Calculated properties

Crystal, Case, Theory, Remark, Result
amorphous Si3N4 with 4.3 NH2 and 4.3 NH per nm², "reaction Ru(C6H6)(chd) → Ru(C6H6)* + chd (Ru(C6H6)(chd) = (benzene)(1,3-cyclohexadiene)ruthenium) at a full inhibitor layer of acetic acid (bound by AcOH + NH2* → C2H3O2* + NH3; 4.3 per nm²), less one molecule per cell,, 1.16 nm² cell", optB88-vdW//r2SCAN+rVV10, "not checked against measurements; from a constrained structure, not a true saddle; its edge-sharing tetrahedra may be unusually reactive; one patch of a glass that a learned potential made; the constraint may raise the top; the slab has a lower form", "E_TS − E(separated reactants) 2.30 eV; reaction barrier from the adsorbed state 3.34 eV; change in transition-state energy due to the inhibitor (inhibited − uninhibited, most favorable site on each) 0.85 eV"
a-SiO2 (4.1 OH/nm²), "reaction O-[C4H12NSi]* + Hf(MeCp)2Me(OMe) → O-Hf(MeCp)2(OMe)* + [C4H12NSi]Me (Hf(MeCp)2Me(OMe) = methoxo(methyl)bis(methylcyclopentadienyl)hafnium) at a full inhibitor layer of bis(dimethylamino)dimethylsilane (bound by SiMe2(NMe2)2 + H* → SiC4H12N* + C2H7N; 2.1 per nm²), less one molecule per cell,, 1.45 nm² surface unit cell", optB88-vdW//r2SCAN+rVV10, "not checked against measurements; a higher saddle may lie on the way; from a constrained structure, not a true saddle; one patch of a glass that a learned potential made; the reference layer relaxed to a lower form; the slab has a lower form", E_TS − E(separated reactants) 1.77 eV; reaction barrier from the adsorbed state 3.01 eV
bare Ru(0001), "reaction HfCp(NMe2)3 → Hf(C5H5)(NMe2)2* + NMe2* (HfCp(NMe2)3 = (cyclopentadienyl)tris(dimethylamido)hafnium) at a full inhibitor layer of 2,2,6,6-tetramethyl-3,5-heptanedione (enol) (bound by Hthd → C11H19O2* + ½ H2; 1.9 per nm²), 1.57 nm² cell", r2SCAN+rVV10, "not checked against measurements; from a constrained structure, not a true saddle; the inhibitors move aside, over an unknown barrier", "E_TS − E(separated reactants) 3.79 eV; reaction barrier from the adsorbed state 4.50 eV; change in transition-state energy due to the inhibitor (inhibited − uninhibited, most favorable site on each) 6.28 eV"
a-Al2O3 (7.2 OH/nm²), "reaction O-H* + HBpin → O-B(pin)* + H2 (HBpin = pinacolborane), 1.11 nm² surface unit cell", HSE06-D3(BJ)//r2SCAN+rVV10, r2SCAN+rVV10 missed its lab check on barriers; a higher saddle may lie on the way; one patch of a glass that a learned potential made; other bonds change too; the slab has a lower form, E_TS − E(separated reactants) -0.52 eV
amorphous HfO2 with 6.7 OH per nm², "reaction [C2F3O2]* + HfCp(NMe2)3 → NMe2* + [C2F3O2]Hf(C5H5)(NMe2)2* (HfCp(NMe2)3 = (cyclopentadienyl)tris(dimethylamido)hafnium) at a full inhibitor layer of CF3COOH (bound by CF3COOH + OH* → C2O2F3* + H2O; 4.2 per nm²), 1.19 nm² cell", ωB97M-V//r2SCAN+rVV10, not checked against measurements; an unconfirmed saddle; one patch of a glass that a learned potential made, E_TS − E(separated reactants) 0.21 eV; reaction barrier from the adsorbed state 1.00 eV